derived from HSE06, and from the study of self-trapping (r²SCAN, with the carrier's self-interaction removed), with any spin-orbit correction run on brannerite-type MgV2O6 finished: calculated band gap, with any spin-orbit shift, less the depth of the self-trapped electron's level = 3.01 eV
DFT (PBEsol) run on pyrite-type RhTe2 finished: bulk modulus = 114 GPa
r²SCAN+rVV10 run on Pb2TeCl2 [P-3m1, #164] finished: net magnetic moment = 0.00 μB per atom
DD-RSH-CAM run on C5N4 [R3c, #161] finished: calculated band gap = 9.81 eV
the study of adsorption in HSE06 (starting from r²SCAN+rVV10's structures) run on AgMgInSe3(010) surface [Cm, #8] (remark: at this coverage) finished: adsorption energy of H by HSE06 = 1.23 eV
r2SCAN meta-GGA run on PbSnTe2(21-34) surface [R-3m, #166] finished: surface energy = 0.23 J/m²
the RPA on formation and cohesion (on r²SCAN's orbitals) run on CaTi2N3 [P-3m1] (remark: from hcp Ti) finished: formation energy by the RPA = -1.54 eV per atom
r²SCAN+rVV10 run on Sr3Sb2Te2S4 [R-3m, #166] finished: shear modulus = 24 GPa, Young's modulus = 60 GPa
r2SCAN meta-GGA run on T′-La2CuO4 [I4/mmm] finished: bulk modulus = 139 GPa [experimental value: La2CuO4 (orthorhombic, Cmce): bulk modulus 135 GPa (powder, neutron diffraction)]
r2SCAN meta-GGA run on Al2GeTe [I-42d, #122], neutral Al vacancy finished: change of the net moment by a vacancy = 1 μB
r²SCAN+rVV10 run on NaSn4Se5 [I4/m, #87] finished: formation energy = -0.60 eV per atom
HSE06, as a correction to r²SCAN+rVV10 run on GaSiO3(10-11) surface [P-31m, #162] (remark: about 0.7 eV less on a face of like energy) finished: ionisation energy by HSE06 = 7.59 eV, electron affinity by HSE06 at the most stable face = 2.07 eV
r2SCAN meta-GGA run on Sc3CuGa2 [P-3m1, #164] finished: mean energy of a set of vacancies = 1.24 eV
HSE06 hybrid DFT run on La3YTi4O14 [R-3m, #166] finished: volume = 12.5 Å³ per atom
r2SCAN meta-GGA run on LaRh2B2 [Fddd, #70] finished: density = 8.06 g/cm³, energy above competing phases = -9 meV/atom, cohesive energy = 6.20 eV/atom, states at Fermi level = 0.38 per eV per atom
r2SCAN meta-GGA run on Zr3SiC2 [P63/mmc], (10-11) surface finished: surface energy = 2.10 J/m²
HSE06 with spin-orbit coupling where it matters, over all directions run on YIn(BO3)2 [R-3] finished: mean electron effective mass = 0.60 electron masses
G₀W₀@r²SCAN (with r²SCAN's spin-orbit coupling added) run on CdIn2SnP4 [I-42m, #121] finished: calculated least direct gap by G0W0 with spin-orbit coupling = 1.23 eV, calculated excess of the least direct gap over the band gap by G0W0 with spin-orbit coupling = 0.00 eV
DFT (PBEsol) run on Ni6PtSb [Fm-3m, #225] finished: formation energy = -0.12 eV per atom
the study of a defect (r²SCAN, against HSE06's band edges, with one trapped carrier's self-interaction removed) run on pre-perovskite PbTiO3 [I4/m, #87], Sc-for-Ti substitution finished: defect's formation energy in mid-gap, under the growth that favours it = 0.26 eV
r²SCAN+U run on kanonaite (MnAlSiO5) finished: largest atomic moment = 3.26 μB, magnetisation = 0.00 T, lead of parallel spins over the best other order = -53 meV per magnetic atom
DFT-LDA run on ThAl2(10-11) surface [P6/mmm, #191] finished: work function = 4.15 eV
r²SCAN+rVV10 run on Ba3Al2O6 [I4/mmm, #139] (remark: with most of the surface rearranged) finished: elongation of the equilibrium shape = 1, flatness of the equilibrium shape = 1.29, mean surface energy of the equilibrium shape = 0.68 J/m², formation energy of a 5 nm particle = -2.996 eV per atom, sphericity of the equilibrium shape = 0.863
the study of doping limits (r²SCAN, against HSE06's band edges) run on Ag2Ta4O11 [R-3c] finished: n-type doping limit below the conduction-band bottom = 2.11 eV